Computed values

Crystal; System; Method; Remark; Energy of substitution [eV]
NaCl-type SrO; point defect Bi_Sr, 1/16 substitution; PBEsol; doubtful; 5.31